First-principles data

| Compound | Case | Functional | Remark | Result |
|---|---|---|---|---|
| Ni on the Ru site at the metastable RuAl(110)‖O-terminated α-quartz SiO₂(0001) coincidence interface | area per solute 1.26 nm², supercell with 10:6 surface cells, rotation angle 0°, in-plane strains in SiO₂ of 1.1% and -1% | r2SCAN | not checked against measurements; an idealized interface, with no sites tried inside the SiO2; the partner has distorted; the clean interface may be only metastable; the host has moments that may be an artifact; the interface was relaxed in a higher electronic state; the solute relaxes over 1 Å off that site | E_seg at the most stable segregation site, relative to a substitutional site in bulk RuAl (negative if bound) -0.79 eV |
| Mn-for-Al substitution at the Σ5 (210)[001] symmetric tilt grain boundary in RuAl of CsCl type | one solute per 1.19 nm² of GB, occupying the most loosely packed Al site | r2SCAN | not checked against measurements | energy change on moving the solute from a substitutional site in bulk RuAl to the segregation site -0.06 eV |
| substitutional Mo on Ru sites at the RuAl(110)/TaN(0001) interface (WC-type TaN, Ta-terminated) | most open Ru site, solute density 1/1.51 nm⁻², coincidence cell 6:10, twist 24.7°, ε(TaN) = 1.6%, -0.5% | r2SCAN | not checked against measurements; an idealized interface, with no sites tried inside the TaN | energy change on moving the solute from a substitutional site in bulk RuAl to the segregation site 0.13 eV |
| P substituting for Ru at the RuAl(110)/Ti-terminated TiN(111) coincidence interface | substitution at the most compressed Ru site, coverage one solute per 1.64 nm², 13 and 21 surface cells matched, relative rotation 11.3°, TiN strained 1.7% and -1.2% | r2SCAN | not checked against measurements; an idealized interface, with no sites tried inside the TiN; a lower, rearranged form isn't counted | energy change on moving the solute from a substitutional site in bulk RuAl to the segregation site -0.21 eV |